Calculations on electrons in the conduction band of β-ZrI2 with r2SCAN + spin-orbit coupling (remark: The undoped crystal's own electrons and holes change the coefficient by 10 μV/K or more up to 10¹⁸ per cm³ at 300 K, up to 10²⁰ at 600 K and up to 10²⁰ at 900 K, and the second set's often at heavier doping and lower temperature too. Those values hang on the gap, and on giving electrons and holes the same relaxation time. r2SCAN usually makes a gap too narrow. HSE06 gives these bands a gap of 0.65 eV) yield a thermopower at 300 K for a doping level of 1e+18 cm⁻³ of -519 μV/K, a thermopower at 300 K for a doping level of 1e+19 cm⁻³ of -447 μV/K, a thermopower at 300 K for a doping level of 1e+20 cm⁻³ of -252 μV/K and a thermopower at 300 K for a doping level of 1e+21 cm⁻³ of -84 μV/K.
Calculations on valence-band holes in SnHfO4 (I41md, no. 109) with r2SCAN + spin-orbit coupling yield a thermopower at 300 K for a doping level of 1e+18 cm⁻³ of 569 μV/K, a thermopower at 300 K for a doping level of 1e+19 cm⁻³ of 372 μV/K, a thermopower at 300 K for a doping level of 1e+20 cm⁻³ of 185 μV/K and a thermopower at 300 K for a doping level of 1e+21 cm⁻³ of 54 μV/K.
With r2SCAN + spin-orbit coupling, we obtain for electrons in HfPdSi (Pnma) (remark: The undoped crystal's own electrons and holes change the coefficient by 10 μV/K or more up to 10²⁰ per cm³ at 300 K, up to 10²⁰ at 600 K and up to 10²¹ at 900 K, and the second set's often at heavier doping and lower temperature too. Those values hang on the overlap, and on giving electrons and holes the same relaxation time. HSE06 gives these bands no gap) a thermopower at 300 K for a doping level of 1e+18 cm⁻³ of -1 μV/K, a thermopower at 300 K for a doping level of 1e+19 cm⁻³ of -3 μV/K, a thermopower at 300 K for a doping level of 1e+20 cm⁻³ of -19 μV/K and a thermopower at 300 K for a doping level of 1e+21 cm⁻³ of -38 μV/K.
With HSE, we obtain for electrons in the conduction band of ErB2C2 (P4/mbm, no. 127) a thermopower at 300 K for a doping level of 1e+18 cm⁻³ of -5 μV/K, a thermopower at 300 K for a doping level of 1e+19 cm⁻³ of -5 μV/K, a thermopower at 300 K for a doping level of 1e+20 cm⁻³ of -5 μV/K and a thermopower at 300 K for a doping level of 1e+21 cm⁻³ of -4 μV/K.
Calculations on electrons in the conduction band of Ba3TeS2 (P-3m1, no. 164) with HSE06 + spin-orbit coupling yield a thermopower at 300 K for a doping level of 1e+18 cm⁻³ of -496 μV/K, a thermopower at 300 K for a doping level of 1e+19 cm⁻³ of -300 μV/K, a thermopower at 300 K for a doping level of 1e+20 cm⁻³ of -125 μV/K and a thermopower at 300 K for a doping level of 1e+21 cm⁻³ of -31 μV/K.
Calculations on valence-band holes in AlGaMgTeSe3 (P1, no. 1) with r2SCAN + spin-orbit coupling yield a thermopower at 300 K for a doping level of 1e+18 cm⁻³ of 606 μV/K, a thermopower at 300 K for a doping level of 1e+19 cm⁻³ of 410 μV/K, a thermopower at 300 K for a doping level of 1e+20 cm⁻³ of 232 μV/K and a thermopower at 300 K for a doping level of 1e+21 cm⁻³ of 94 μV/K.
With r2SCAN + spin-orbit coupling, we obtain for holes in Cd4BeTe5 (I-4) a thermopower at 300 K for a doping level of 1e+18 cm⁻³ of 470 μV/K, a thermopower at 300 K for a doping level of 1e+19 cm⁻³ of 276 μV/K, a thermopower at 300 K for a doping level of 1e+20 cm⁻³ of 110 μV/K and a thermopower at 300 K for a doping level of 1e+21 cm⁻³ of 33 μV/K.
With r2SCAN + spin-orbit coupling, we obtain for electrons in the conduction band of TaLu3O7 (P-1, no. 2) a thermopower at 300 K for a doping level of 1e+18 cm⁻³ of -654 μV/K, a thermopower at 300 K for a doping level of 1e+19 cm⁻³ of -455 μV/K, a thermopower at 300 K for a doping level of 1e+20 cm⁻³ of -258 μV/K and a thermopower at 300 K for a doping level of 1e+21 cm⁻³ of -78 μV/K.